{"compound": "ZnCd5S4Te2", "space_group": "P1", "method": "r²SCAN", "electron effective mass [electron masses]": 0.13}
{"compound": "Cu3ScAl2O6", "space_group": "C2/m", "method": "GGA-PBEsol", "electron effective mass [electron masses]": 0.67}
{"compound": "intermetallic Rb2Pt", "space_group": "Fm-3m", "method": "LAK", "electron effective mass [electron masses]": 0.62}
{"compound": "Ba3PdO4 (barium palladium oxide)", "space_group": "I4/mmm", "method": "HSE", "remark": "doubtful", "electron effective mass [electron masses]": 1.01}